Q: What does GGA-PBEsol give for O$_{6}$SnTiZn$_{2}$ in R3 (+0.5% [0001] uniaxial strain)?
A: The V/N is 10.8 A^3/atom.

Task: estimate the GGA-PBEsol result for MoO$_{5}$W in Amm2 ((001) biaxial strain, ε = +2.4%).
Answer: V/N 13.6 A^3/atom